First-principles data

Within PBEsol, wurtzite GaN with Sr on 12.5% of the cation sites and Zr on 12.5% of the cation sites (stress-free, one quasi-random Ga36Sr6Zr6N48 cell) (remark: not checked against measurements) is found to have an a-axis lattice constant of 3.336 Å and a c-axis lattice parameter of 5.318 Å.

One impact of a neutral 6.8 eV Xe atom on pristine Pt(111) (incident at 30° from the normal, on a line that passes 1.38 Å from Pt at the top and 1.12 Å from Pt at the top, slab at 0 K) was studied in r²SCAN molecular dynamics (remark: not checked against measurements; one trajectory, not a mean), where its number of substrate bonds left broken equals 0.00.